| Crystal | Case | Theory | Remark | Result |
|---|---|---|---|---|
| amorphous SiO<sub>2</sub> structure of typical density obtained via bond-switching moves | one CO2 molecule, at one cell's bottleneck, in a ring of 7 Si and 7 O atoms, centred 2.04 Å from the nearest atom of the undisturbed glass, closest contact C to O 2.38 Å | transition-state theory on r2SCAN+rVV10 | not checked against measurements; the glass is a bond-switching model; may hold only below about 10^4 Pa; uncertain by an order of magnitude or more; a real film may be far more permeable | log_10 of the 25 °C dilute-gas permeability through that cell, expressed in mol s⁻¹ m⁻¹ Pa⁻¹ -31.8 |
| amorphous SiBCN with 8 at.% H (Si<sub>28</sub>B<sub>24</sub>N<sub>54</sub>C<sub>8</sub>H<sub>10</sub> model) | one NH3 molecule, at one cell's bottleneck, centred 1.47 Å from the nearest atom of the undisturbed glass, closest contact H to N 1.93 Å | transition-state theory on r2SCAN+rVV10 | not checked against measurements; the glass is a bond-switching model; for the intact gas, which may also react with the glass; the gas only turns or shifts at the saddle; counted from a lower form of the glass; a lower path may be missing; uncertain by an order of magnitude or more; a real film may be far more permeable | log_10 of the 200 °C dilute-gas permeability through that cell, expressed in mol s⁻¹ m⁻¹ Pa⁻¹ -42.5; log_10 of the 400 °C dilute-gas permeability through that cell, expressed in mol s⁻¹ m⁻¹ Pa⁻¹ -34.5 |
| P-doped silica glass (PSG, atomic P/Si = 1/8, Si<sub>32</sub>P<sub>4</sub>O<sub>74</sub> supercell) | one H2O molecule | transition-state theory on r2SCAN on r2SCAN+rVV10 geometries | not checked against measurements; the glass is a bond-switching model; uncertain by an order of magnitude or more; a real film may be far more permeable; in some cells a lower path may be missing, or one of the path's saddles is unconfirmed, so the barrier may be too low | 5-cell median of log₁₀ permeability at 200 °C in the dilute limit, with permeability in mol·m/(m²·s·Pa) -20.1; 5-cell median of log₁₀ permeability at 400 °C in the dilute limit, with permeability in mol·m/(m²·s·Pa) -18.7; 5-cell median of log₁₀ permeability at 900 °C in the dilute limit, with permeability in mol·m/(m²·s·Pa) -17.1 |
| methyl-terminated OSG (SiCOH) with Me/Si ≈ 0.33 (Si<sub>30</sub>C<sub>10</sub>O<sub>55</sub>H<sub>30</sub> cell) | one Ne atom | transition-state theory on rev-vdW-DF2 on r2SCAN+rVV10 geometries | not checked against measurements; the glass is a bond-switching model; uncertain by an order of magnitude or more; a real film may be far more permeable | 5-cell median of log₁₀ permeability at 25 °C in the dilute limit, with permeability in mol·m/(m²·s·Pa) -17.1; 5-cell median of log₁₀ permeability at 200 °C in the dilute limit, with permeability in mol·m/(m²·s·Pa) -15.7; 5-cell median of log₁₀ permeability at 400 °C in the dilute limit, with permeability in mol·m/(m²·s·Pa) -14.9 |